According to DFT (r2SCAN), Pt2ZrGa (Cmcm) has a ρλ figure of merit along the worst transport axis of 69.8 ×10⁻¹⁶ Ω m².

According to r2SCAN+rVV10, Zn₂GaF₈ (P-1) has a ρλ figure of merit along the worst transport axis of 301 ×10⁻¹⁶ Ω m² and a degree of spin polarization of the current of -100 %.

At the r2SCAN+rVV10 level, Na₃ThPu₂Se₆ (C2/m) shows a ρλ figure of merit along the worst transport axis of 430 ×10⁻¹⁶ Ω m² and a degree of spin polarization of the current of 100 %.

At the DFT (r2SCAN) level, Ca2Cu6Ge5 (I4/mmm) shows a ρλ figure of merit along the worst transport axis of 19.0 ×10⁻¹⁶ Ω m².

At the DFT (r2SCAN) level, Mn₂Ni₅Al (Fmmm) shows a ρλ figure of merit along the worst transport axis of 21.8 ×10⁻¹⁶ Ω m².

According to DFT (r2SCAN), Zr₂Se₃ (C2/c) has a ρλ figure of merit along the worst transport axis of 47.3 ×10⁻¹⁶ Ω m².

At the DFT (r2SCAN) level, Y₅Au₄In (P4/mmm) shows a ρλ figure of merit along the worst transport axis of 18.8 ×10⁻¹⁶ Ω m².

According to DFT (r2SCAN), Ca₃Zn₄Si₂ (C2/m) has a ρλ figure of merit along the worst transport axis of 37.6 ×10⁻¹⁶ Ω m².